{"compound": "Ge3N4", "space_group": "P31c", "system": "Co on Ge's site", "method": "r²SCAN, against HSE06's band edges", "donor level below the CBM [eV]": 3.16, "acceptor CTL w.r.t. VBM [eV]": 1.56, "distance of the deepest charge transition level from the closer band edge [eV]": 1.56, "defect emission peak energy [eV]": 1.84, "defect capture barrier E_b (classical) [eV]": 2.11}
{"compound": "ordered Na₁.₅Li₀.₅HfS₃", "space_group": "No. 12", "system": "Sc dopant on a Hf site (ScHf)", "method": "r²SCAN, against HSE06's band edges", "donor level below the CBM [eV]": 2.37, "acceptor CTL w.r.t. VBM [eV]": 0.61, "distance of the deepest charge transition level from the closer band edge [eV]": 0.61}
{"compound": "Lu2O2(O2)", "space_group": "C2/m", "system": "interstitial Mg", "method": "r²SCAN, against HSE06's band edges", "donor level below the CBM [eV]": 4.28, "acceptor CTL w.r.t. VBM [eV]": 1.91, "distance of the deepest charge transition level from the closer band edge [eV]": 2.43}
{"compound": "Hf3TiO8", "space_group": "I-42m", "system": "Sc on Hf's site", "method": "r²SCAN, against HSE06's band edges", "donor level below the CBM [eV]": 4.15, "distance of the deepest charge transition level from the closer band edge [eV]": 1.00, "acceptor CTL w.r.t. VBM [eV]": 1.00, "defect capture barrier E_b (classical) [eV]": 0.98, "acceptor-related photoluminescence band maximum ħω_max [eV]": 2.63}
{"compound": "O₉Ta₂Zn₄", "space_group": "No. 165", "system": "Mo dopant on a Ta site (MoTa)", "method": "r²SCAN, against HSE06's band edges", "donor level below the CBM [eV]": 1.58, "acceptor CTL w.r.t. VBM [eV]": 3.58, "distance of the deepest charge transition level from the closer band edge [eV]": 1.58}
{"compound": "Nb₈O₁₄Sr", "space_group": "No. 55", "system": "Cu interstitial (Cuᵢ)", "method": "a hydrogen-like model (on r²SCAN's band mass)", "remark": "a hydrogen-like estimate", "donor level below the CBM [eV]": 0.03, "distance of the deepest charge transition level from the closer band edge [eV]": 0.03}
{"compound": "Hg₃S₂Se", "space_group": "No. 9", "system": "Zn interstitial (Znᵢ)", "method": "a hydrogen-like model (on r²SCAN+rVV10's band mass)", "remark": "a hydrogen-like estimate", "donor level below the CBM [eV]": 0.00, "distance of the deepest charge transition level from the closer band edge [eV]": 0.01}
{"compound": "ordered Cd₀.₅Zn₀.₅SiAs₂", "space_group": "No. 82", "system": "Sb dopant on a Si site (SbSi)", "method": "r²SCAN, against HSE06's band edges", "donor level below the CBM [eV]": 0.51, "acceptor CTL w.r.t. VBM [eV]": 1.58, "distance of the deepest charge transition level from the closer band edge [eV]": 0.51}
{"compound": "Ag2HgSnS4", "space_group": "Pmn21", "system": "interstitial Ni", "method": "r²SCAN+rVV10, against HSE06's band edges", "donor level below the CBM [eV]": 0.26, "distance of the deepest charge transition level from the closer band edge [eV]": 0.26}
{"compound": "hexagonal SeZn", "system": "Sb dopant on a Se site (SbSe)", "method": "r²SCAN, against HSE06's band edges", "donor level below the CBM [eV]": 2.07, "acceptor CTL w.r.t. VBM [eV]": 0.98, "distance of the deepest charge transition level from the closer band edge [eV]": 0.98}
{"compound": "rhombohedral C60 polymer (C)", "space_group": "R-3m", "system": "Cu on C's site", "method": "r²SCAN+rVV10, against HSE06's band edges", "donor level below the CBM [eV]": 0.92, "acceptor CTL w.r.t. VBM [eV]": 1.17, "distance of the deepest charge transition level from the closer band edge [eV]": 0.40}
{"compound": "MgGeP2", "space_group": "I-42d", "system": "Si on P's site", "method": "r²SCAN, against HSE06's band edges", "donor level below the CBM [eV]": 1.88, "distance of the deepest charge transition level from the closer band edge [eV]": 1.00, "acceptor CTL w.r.t. VBM [eV]": 1.00, "defect capture barrier E_b (classical) [eV]": 0.83, "acceptor-related photoluminescence band maximum ħω_max [eV]": 0.87}
{"compound": "cubic O₈W₂Zr", "space_group": "No. 198", "system": "Te dopant on a Zr site (TeZr)", "method": "r²SCAN, against HSE06's band edges", "donor level below the CBM [eV]": 2.97, "distance of the deepest charge transition level from the closer band edge [eV]": 2.21}
{"compound": "barium tetragermanate-type BaO₉Si₄", "space_group": "No. 150", "system": "Ba self-interstitial (Baᵢ)", "method": "r²SCAN, against HSE06's band edges", "donor level below the CBM [eV]": 0.48, "distance of the deepest charge transition level from the closer band edge [eV]": 1.71}
{"compound": "ZnIn2SnO6", "space_group": "R3", "system": "Fe on Sn's site", "method": "r²SCAN, against HSE06's band edges", "donor level below the CBM [eV]": 1.01, "acceptor CTL w.r.t. VBM [eV]": 2.07, "distance of the deepest charge transition level from the closer band edge [eV]": 1.01}
{"compound": "In₂Se₄Te", "space_group": "No. 87", "system": "Ta dopant on a Te site (TaTe)", "method": "r²SCAN+rVV10, against HSE06's band edges", "donor level below the CBM [eV]": 0.81, "acceptor CTL w.r.t. VBM [eV]": 1.99, "distance of the deepest charge transition level from the closer band edge [eV]": 0.91}